Simulation summary

formula, symmetry, system, method, remark, result
UCo3, R-3m, "+4.5% biaxial strain in the (0001) plane, other dimensions held", LDA, -, average DOS within approximately ±0.4 eV of the Fermi level 1.858 states/eV per atom; largest atomic spin magnetic moment 0.000 μ_B
VPd₃, Fmmm, biaxially strained by +2% in the (001) plane, WC, -, average DOS within approximately ±0.4 eV of the Fermi level 0.868 states/eV per atom; largest atomic spin magnetic moment 0.887 μ_B
Li₂MnZrSe₄, P2/m, ferromagnetically ordered, GGA-PBEsol, -, average DOS within approximately ±0.4 eV of the Fermi level 0.266 states/eV per atom; spin polarization around the Fermi energy 30.60 %; largest atomic spin magnetic moment 4.013 μ_B
VNb₂WSe₈, Pmm2, -, PBEsol+SOC, -, average DOS within approximately ±0.4 eV of the Fermi level 0.519 states/eV per atom; largest atomic spin magnetic moment 1.027 μ_B; magnitude of the largest atomic orbital magnetic moment 0.007 μ_B
G-phase MnAl₁₂, -, uniaxially strained by +0.75% along [111], r²SCAN, -, average DOS within approximately ±0.4 eV of the Fermi level 0.269 states/eV per atom; E_strain 0.526 meV atom⁻¹; applied uniaxial stress (σ > 0 for tension) 1.404 GPa
TiMo3S2Se4Te2, P3m1, -, r2SCAN+D3(BJ), -, average DOS within approximately ±0.4 eV of the Fermi level 0.223 states/eV per atom; spin polarization around the Fermi energy 25.37 %; largest atomic spin magnetic moment 0.835 μ_B
HfTi2VO8, C222, -0.8% biaxial strain in the (100) plane, LDA, -, average DOS within approximately ±0.4 eV of the Fermi level 0.333 states/eV per atom; spin polarization around the Fermi energy 84.25 %; largest atomic spin magnetic moment 0.854 μ_B
IrCo₆Ni₅, Cmmm, uniaxially strained by +4.5% along [001], HSE, -, average DOS within approximately ±0.4 eV of the Fermi level 0.410 states/eV per atom; spin polarization around the Fermi energy -43.59 %; largest atomic spin magnetic moment 2.210 μ_B
WAlO₄, Immm, -, WC, -, average DOS within approximately ±0.4 eV of the Fermi level 0.346 states/eV per atom
TaMnSe₅, P2₁/m, "+1.5% strain along the [010] axis, no transverse cell relaxation", EV93, not the ground state, average DOS within approximately ±0.4 eV of the Fermi level 0.301 states/eV per atom; spin polarization around the Fermi energy 60.85 %; largest atomic spin magnetic moment 3.624 μ_B
Ni₇AgIn₄, Imm2, -, BEEF-vdW, -, average DOS within approximately ±0.4 eV of the Fermi level 0.704 states/eV per atom
Sn₃Si₅C₆Ge₂, P3m1, -, TM, -, average DOS within approximately ±0.4 eV of the Fermi level 0.140 states/eV per atom
V₆MnCo, Cmmm, P = 10 GPa, GGA-PBEsol, -, average DOS within approximately ±0.4 eV of the Fermi level 0.806 states/eV per atom
MoCrSb4, Cm, -1.2% biaxial strain in the (001) plane, HSE, -, average DOS within approximately ±0.4 eV of the Fermi level 0.289 states/eV per atom; largest atomic spin magnetic moment 3.428 μ_B
Sn₇Si₂C₃, P3m1, P = 4 GPa, OFR2, -, average DOS within approximately ±0.4 eV of the Fermi level 0.376 states/eV per atom
PuIn₃, P4/mmm, "ε_biax = +2.4% in the (001) plane, all other strains zero", r²SCAN, not the ground state, average DOS within approximately ±0.4 eV of the Fermi level 0.945 states/eV per atom; largest atomic spin magnetic moment 5.242 μ_B
TaW₂Mo₃, I4/mmm, -, GGA-PBEsol, -, average DOS within approximately ±0.4 eV of the Fermi level 0.466 states/eV per atom; isotropic shear modulus μ (Hill approximation) 131.5 GPa; aggregate Young's modulus Y (VRH) 341.6 GPa; elastic stiffness constant C11 452.7 GPa; elastic stiffness constant C12 227.2 GPa; elastic stiffness constant C13 174.0 GPa
Ba₃V₂O₃S₄, P6₃, -, GGA-PBEsol, -, average DOS within approximately ±0.4 eV of the Fermi level 0.269 states/eV per atom; spin polarization around the Fermi energy 70.79 %; largest atomic spin magnetic moment 1.536 μ_B
Nb₅Si₃, P6₃/mcm, -, HSE, -, average DOS within approximately ±0.4 eV of the Fermi level 0.498 states/eV per atom
CrNi2Al, Fm-3m, -, r²SCAN, -, average DOS within approximately ±0.4 eV of the Fermi level 0.690 states/eV per atom; spin polarization around the Fermi energy 3.88 %; largest atomic spin magnetic moment 3.145 μ_B
Nb₅Mo₃, P4/mmm, -, GGA-PBEsol, doubtful: it relaxed to a cell whose proportions differ from the given one's by over 8%, average DOS within approximately ±0.4 eV of the Fermi level 0.826 states/eV per atom; highest phonon frequency at q = 0 for the cell used in the calculation 253.7 cm⁻¹
Mo₁₀Si₆C, P3̄1m, -, GGA-PBEsol, -, average DOS within approximately ±0.4 eV of the Fermi level 0.777 states/eV per atom
WTiCrC3, P-6m2, P-6m2 order with 0% unlike pairs, r2SCAN-L, -, average DOS within approximately ±0.4 eV of the Fermi level 0.442 states/eV per atom; spin polarization around the Fermi energy 19.41 %; largest atomic spin magnetic moment 0.190 μ_B
C12H8Br2AuN4, P-1, -, MS-B86bl, "doubtful: a missing or small moment may come from starting with too little spin, or none", average DOS within approximately ±0.4 eV of the Fermi level 0.104 states/eV per atom
BaAu₂VSe₄, I222, nonmagnetic calculation, LDA, -, average DOS within approximately ±0.4 eV of the Fermi level 0.630 states/eV per atom
CuPd₃Au₂Sn₈, Pm, -, AM05, -, average DOS within approximately ±0.4 eV of the Fermi level 0.355 states/eV per atom
Hf₃Ge₄, Cmcm, -, GGA-PBEsol, -, average DOS within approximately ±0.4 eV of the Fermi level 0.371 states/eV per atom
TaW3S7Te, P3m1, -, LDA, -, average DOS within approximately ±0.4 eV of the Fermi level 0.203 states/eV per atom
ZrTi₃B₂, P1̄, biaxially strained by +0.75% in the (100) plane, GGA-PBEsol, -, average DOS within approximately ±0.4 eV of the Fermi level 0.782 states/eV per atom; E_strain 1.567 meV atom⁻¹; mean biaxial stress (tension positive) 2.393 GPa
TiPt₄S₄Se₆, P3m1, "[11̄00], [0001] shear strain component = +6.75%", SCAN+rVV10, -, average DOS within approximately ±0.4 eV of the Fermi level 0.180 states/eV per atom
HfTiTe₄, P1̄, -, OFR2, -, average DOS within approximately ±0.4 eV of the Fermi level 0.414 states/eV per atom
FeRhPd2, P4/mmm, spins parallel, GGA-PBEsol, -, average DOS within approximately ±0.4 eV of the Fermi level 1.042 states/eV per atom; spin polarization around the Fermi energy -15.42 %; largest atomic spin magnetic moment 3.149 μ_B